We ran DFT-PBEsol on a strontium atom occupying a potassium lattice site in β-KP2SbSe6 (substituted fraction x = 1/4) and found that its calculated widest gap near the Fermi level is 1.265 eV and its calculated gap between filled and empty levels is 0.071 eV.
When Au5AgGa2 intermetallic [I4/mcm] is calculated with DFT-r2SCAN, the lattice constant a is 7.075 Å and the lattice constant c is 11.03 Å.
When a neutral nickel antisite on the silver site in AgINi2O6 [R3] (simulation box of 40 atoms) is calculated with MS0 (remark: doubtful), the net spin moment of the cell is 11 μB and the largest spin moment on one atom is 1.638 μB.
We ran DFT-HSE06 on As2GaIn5Sb4 [Pm] and found that its density of states within about 0.4 eV of the Fermi level is 0.415 states/eV per atom.